Calculated properties

Hartree-Fock run on BaSrSnTe3 [C2] (remark: doubtful: it includes the strain energy of another functional's geometry) finished: Ba₂SnTe₃–Sr₂SnTe₃ mixing energy (C2/c endmembers as reference) = 10.60 meV atom⁻¹